## Nb3VO8 (niobium vanadium oxide) [Cmmm, No. 65]
LDA+U results
remark: not the ground state
net moment: 0.26 μB per atom

## copper dialuminide [Cmcm, No. 63]
LAK results
theoretical band gap: 0.00 eV
measured: CuAl2 (CuAl2 type, I4/mcm): band gap = 0 eV (a metal, no gap)

## intermetallic PdAuPb4 [I422, No. 97], biaxial ε∥ = -2.4%, (001) plane
r2SCAN results
volume: 24.6 Å³ per atom

## awaruite (Ni3Fe), P = 2.5 GPa
PBEsol results
lattice constant a: 3.474 Å
density: 9.185 g/cm³
mean distance to the nearest neighbour: 2.457 Å
shortest distance from Ni to its first shell of neighbours: 2.457 Å
longest distance from Ni to its first shell of neighbours: 2.457 Å
change in volume: -1.082 %
measured: Ni3Fe (ordered Cu3Au type, Pm-3m) at ambient pressure: a = 3.552 Å

## sodium bromide [P63/mmc, No. 194], initial structure: wurtzite
AM05 results
bulk modulus: 15 GPa
measured: NaBr (rocksalt, Fm-3m): bulk modulus = 19.9 GPa (293 K)

## In3Sb2As [C2221, No. 20]
r2SCAN+D4 results
remark: doubtful: it includes the strain energy of another functional's geometry
energy of formation: -0.25 eV per atom

## W2MoO9 [Cmmm]
MACE-MPA-0 (machine-learned potential) results
volume: 15.6 Å³ per atom

## NbW3CN3 [P3m1], on the lattice of VW3CN3
PBE results
theoretical band gap: 0.00 eV